DFT results

ordered Mg0.75Cd0.25O in P-43m by DD-PBE0 => computed band gap Eg 4.51 eV
SnNi in P6_3/mmc, uniaxial strain ∥ [0001]: -0.75% by HSE06 => computed band gap Eg 0.00 eV
ordered PbSe0.75Te0.25 in Imm2 by PBEsol => computed band gap Eg 0.85 eV
Zn2Cu3Sr in P6/mmm by r2SCAN+rVV10 => computed band gap Eg 0.00 eV
GaAlSb2 in Pmm2 by vdW-DF-cx => computed band gap Eg 0.57 eV
Ba2SeS2 in Cmc2_1 by WC => computed band gap Eg 1.52 eV
LiCuInGaTe4 in I-4 by r2SCAN => computed band gap Eg 1.14 eV
Ga2MgSiN4 in Pmm2 by HSE06 => computed band gap Eg 2.87 eV
NbTaHf2Ge2 in P-4m2 by HSE06 => computed band gap Eg 0.00 eV
MoRu3Al2 in P4/mmm by LDA => computed band gap Eg 0.00 eV
In2MgSeS2Te in P1, keeping the MgGa2SeS2Te lattice by r2SCAN => computed band gap Eg 1.94 eV
ordered GaP0.6Sb0.4 in R3m by HSE06 => computed band gap Eg 0.36 eV
ordered PbSe0.2Te0.8 in C2/m, +1% (010) biaxial strain by PBEsol => computed band gap Eg 0.49 eV
vanadium diantimonide in I4/mcm, -2% (110) biaxial strain by HSE06 => computed band gap Eg 0.00 eV
NiCoP in P-62m, keeping the RhNiP lattice by HSE06 => computed band gap Eg 0.00 eV
ordered HfBr2.5Cl0.5 in Amm2 by HSE06+D3(BJ) => computed band gap Eg 0.68 eV